DFT results

intermetallic La2Ag2ZnCd (P-3m1, trigonal) by r²SCAN → formation energy per atom -0.3 eV/atom
Ga6InP3Sb4 (R3m, rhombohedral) by PBEsol → formation energy per atom -0.1 eV/atom
F2I4PbRb2 (I4/mmm, tetragonal) by r²SCAN → formation energy per atom -1.5 eV/atom
intermetallic TiCu2Zn (P4/mmm, tetragonal) by BEEF-vdW (remark: doubtful: it relaxed to a cell whose proportions differ from the given one's by over 8%) → formation energy per atom -0.1 eV/atom
Br3ClK2Pd (Amm2, orthorhombic) by r²SCAN → formation energy per atom -1.5 eV/atom
Sc2LiAgS4 (Ima2) by MS2 (remark: doubtful: it includes the strain energy of another functional's geometry) → formation energy per atom -1.6 eV/atom
intermetallic VFeCoNi (Pmmm, orthorhombic) by LDA → formation energy per atom -0.2 eV/atom
Al4Ga2InN10Sc3 (C2, monoclinic) by HSE06 → formation energy per atom -1.2 eV/atom
cesium potassium zinc arsenide (CsKZn2As2) (P-3m1, trigonal) by PET-OMat-S (machine-learned potential) → formation energy per atom -0.5 eV/atom
barium uranium silver sulfide (Ba2UAg2S5) (C2/m, monoclinic) by r²SCAN → formation energy per atom -1.7 eV/atom
gold indium antimonide (Au4In3Sb) (I4/mmm, tetragonal) by BEEF-vdW (remark: doubtful: it includes the strain energy of another functional's geometry) → formation energy per atom -0.1 eV/atom
intermetallic Mn3Ag4In (I4/mmm, tetragonal) by r²SCAN (remark: not the ground state; doubtful: it includes the strain energy of another functional's geometry) → formation energy per atom 0.0 eV/atom
HfPt2 (I4/mmm) by PBEsol → formation energy per atom -1.0 eV/atom
potassium gold phosphide (KAu2P) (I-42d, tetragonal) by vdW-DF-C09 (remark: doubtful: it includes the strain energy of another functional's geometry) → formation energy per atom -0.1 eV/atom
scandium gallium nitride (Sc6Ga2N) (Fm-3m, cubic) by HSE06 → formation energy per atom -0.8 eV/atom
Zn2SSe (Cm), Cm order with 44% unlike pairs by AM05 (remark: doubtful: it includes the strain energy of another functional's geometry) → formation energy per atom -0.7 eV/atom
strontium beryllium silicide (SrBeSi) (Pnma, orthorhombic) by LDA (remark: doubtful: it includes the strain energy of another functional's geometry) → formation energy per atom -0.3 eV/atom
C14H14NiO16 (P-1, triclinic) by r²SCAN (remark: doubtful: it includes the strain energy of another functional's geometry) → formation energy per atom -0.8 eV/atom
La4SnTeSe2 (I4/mmm) by SevenNet-0 (machine-learned potential) → formation energy per atom -1.6 eV/atom
vanadium ruthenium nickel silicide (VRuNiSi3) (R3m, rhombohedral) by RPA@r²SCAN → formation energy per atom -0.3 eV/atom
Au2BaF2S2Sr (P4mm, tetragonal) by SCAN (remark: doubtful: it includes the strain energy of another functional's geometry) → formation energy per atom -2.1 eV/atom
intermetallic Nb7Pt (I4/mmm, tetragonal) by PET-OMat-S (machine-learned potential) → formation energy per atom -0.2 eV/atom
Rb2PdNiH6 (P-3m1) by OFR2 → formation energy per atom -0.2 eV/atom
GeH6Sr (Fm-3m, cubic) by r²SCAN → formation energy per atom 0.1 eV/atom
tantalum tungsten carbide (Ta4WC4) (I4/m, tetragonal) by OFR2 (remark: doubtful: it includes the strain energy of another functional's geometry) → formation energy per atom -0.6 eV/atom
indium gallium aluminum antimonide (InGa3AlSb5) (Cm, monoclinic) by LDA → formation energy per atom -0.1 eV/atom
VO (vanadium monoxide) (R-3m, rhombohedral), R-3m before relaxation by N12 → formation energy per atom -1.7 eV/atom; vs measured: VO (face-centred cubic, Fm-3m): formation enthalpy = -431.8 kJ/mol, or -2.238 eV/atom (298 K)
Mg3CuTi4N8 (P1) by PET-MAD-S 1.6 (machine-learned potential) → formation energy per atom -1.4 eV/atom
yttrium lutetium arsenide (YLu2As3) (I4/mmm, tetragonal) by LDA (remark: doubtful: it includes the strain energy of another functional's geometry) → formation energy per atom -1.5 eV/atom
intermetallic Sc3Ni2Ag3 (P-62m, hexagonal) by PBEsol → formation energy per atom -0.4 eV/atom
In3Te2 (R-3m) by HSE06 (remark: doubtful: it includes the strain energy of another functional's geometry) → formation energy per atom -0.3 eV/atom
Sc2GeSe4 (Fd-3m) by HSE06 → formation energy per atom -1.4 eV/atom